Calculated properties

We ran DFT-r2SCAN on interstitial Al in zinc-blende CdS [F-43m] and found that its insertion voltage V_ins (one Al atom added) is -1.02 V.
We ran DFT-HSE06 on Sr2Sc2O5 [C2/m] and found that its theoretical smallest valence-to-conduction band separation at the same k-point is 5.42 eV.
When SrGe4O9 [P321] is calculated with DFT-HSE06, the theoretical VBM–CBM gap is 5.21 eV.
When Nb5Mo [C2/m] is calculated with a learned potential, on slabs that it relaxed and DFT didn't, the average surface energy of the equilibrium crystal shape from slabs relaxed with a machine-learned potential rather than DFT is 2.76 J/m^2, the Wulff area fraction of the main facet family from slabs relaxed with a machine-learning potential but not with DFT is 21.6 %, the Wulff shape flatness (MLIP-relaxed slabs, no DFT relaxation) is 1, the elongation of the equilibrium crystal shape from slabs relaxed with a machine-learned potential rather than DFT is 1 and the Wulff shape sphericity (MLIP-relaxed slabs, no DFT relaxation) is 0.96.
When Bi2MnScO6 [C2/c] is calculated with r²SCAN+U, the modulus of rigidity (G) is 61 GPa and the tensile modulus is 151 GPa.
We ran DFT-HSE06 on Ag16SnGe7O24 [P1] and found that its E_form is -0.86 eV per atom.
We ran r²SCAN, against HSE06's band edges on interstitial C in Al2SnO5 [Cmcm] and found that its position of the defect's donor level below E_CBM is 1.20 eV, its acceptor level above the VBM is 4.00 eV and its trap depth of the deepest defect level, relative to the nearest band edge is 2.46 eV.
When CdZnSi2P4 [I-4] is calculated with DFT-r2SCAN, the theoretical VBM–CBM gap is 1.71 eV.
When NiFe8Ga7Te8O48 [C2] is calculated with DFT-HSE06, the E_form is -1.37 eV per atom.
When BaB4S7 [Pmn2_1] is calculated with DFT-r2SCAN, the cell volume per atom is 16.8 Å³ per atom.
When Ti2Ni3Zn [P6_3/mmc] is calculated with DFT-r2SCAN, the bulk modulus K is 174 GPa.
We ran DFT-PBEsol on LiYGe [P-62m] and found that its average vacancy-set energy is 2.08 eV.
When NaHf3N4 [P63/mmc] is calculated with DFT-PBEsol, the modulus of rigidity (G) is 97 GPa and the tensile modulus is 244 GPa.
When a (012)-oriented ordered AuIn0.5Ga0.5 surface [P2_1/m] is calculated with DFT-r2SCAN, the work function is 4.38 eV.
When a (0001)-oriented shandite-type Pd3Tl2S2 surface is calculated with DFT-r2SCAN, the O adsorption energy (r2SCAN) is 1.75 eV, the adsorption energy of CO calculated with the r²SCAN functional is -0.58 eV and the difference in adsorption energy (O minus CO) at the r2SCAN level is 2.328 eV.
When interstitial O in Ti3NbC2 [R-3m] is calculated with DFT-r2SCAN, the Eb of one added O atom is 6.28 eV, the ΔV_rel(O_i) is -0.1 Å³ and the change in total magnetic moment of the cell on adding one O atom is 0.00 μB.
When CaAu3Ga3 [P21/m] is calculated with DFT-r2SCAN, the density is 10.35 g/cm3, the decomposition energy ΔEd (compound minus competing phases) is 38 meV atom⁻¹, the cohesive energy per atom is 3.44 eV per atom and the D(EF) is 0.36 per eV per atom.
When GaIrO4 [P2_1/c] is calculated with DFT-r2SCAN, the bulk modulus K is 236 GPa.
When a (401)-oriented Fe13Ge2 surface [C2/m] is calculated with DFT-r2SCAN, the surface formation energy is 2.26 J/m^2.
We ran r²SCAN+rVV10, against HSE06's band edges on interstitial H in ordered Sb2Se2.25S0.75 [P-1] and found that its trap depth of the deepest defect level, relative to the nearest band edge is 0.43 eV, its position of the defect's donor level below E_CBM is 0.43 eV, its acceptor level above the VBM is 1.06 eV and its H⁺ interstitial formation energy at the valence band edge is 0.11 eV.
When Ce3GeTe2 [C2/m] is calculated with r²SCAN+rVV10, the density is 6.52 g/cm3, the decomposition energy ΔEd (compound minus competing phases) is -23 meV atom⁻¹, the cohesive energy per atom is 5.19 eV per atom and the D(EF) is 0.46 per eV per atom.
When a (001)-oriented AgMg2AlSe4 surface [I-42m] is calculated with r²SCAN+rVV10, the surface formation energy is 0.75 J/m^2.
When the (110) surface of Ba4Cu2Sc2O9 [Fmmm] is calculated with DFT-r2SCAN, the surface formation energy is 1.01 J/m^2.
When BaYCuS3 [Cmcm] is calculated with the study of doping limits (r²SCAN, against HSE06's band edges), the CBM energy minus n-type Fermi-level pinning energy is 0.36 eV, the p-type Fermi level limit above Ev is -0.33 eV and the lower of the two doping limits, each measured into the gap from its band edge is -0.33 eV.